monoclinic ordered Sn0.25Ge0.25Si0.5O2 in Pm, No. 6 was studied in LAK (remark: doubtful: it includes the strain energy of another functional's geometry), where its E_mix (ref. SnSiO4 and GeSiO4, both Pmn21) equals 16.50 meV atom⁻¹.